Computed values

Within r2SCAN+rVV10, BNb2S (space group No. 194) is found to have a highest plasma frequency of any direction of 5.30 eV and a difference between the highest and the lowest plasma frequency of 0.74 eV. ZrTaTe6 (zirconium tantalum telluride) (space group No. 6) was studied in r2SCAN+rVV10, where its highest plasma frequency of any direction equals 6.82 eV and its mean plasma frequency within the layers equals 5.05 eV. intermetallic CaAuZn (space group No. 62) was studied in r2SCAN+rVV10, where its highest plasma frequency of any direction equals 5.75 eV and its difference between the highest and the lowest plasma frequency equals 1.47 eV. Within r2SCAN+rVV10, BiPdTe (bismuth palladium telluride) (space group No. 156) is found to have a highest plasma frequency of any direction of 6.24 eV. Within r2SCAN+rVV10, hexagonal nickel monotelluride is found to have a highest plasma frequency of any direction of 6.14 eV and a difference between the highest and the lowest plasma frequency of 0.98 eV.